First-principles data

With r2SCAN+D3(BJ), we obtain for Li2TeF6 (space group P-31c) (remark: doubtful: it includes the strain energy of another functional's geometry) an energy relative to the P-31m ordering with 67% unlike pairs of 53.66 meV per atom.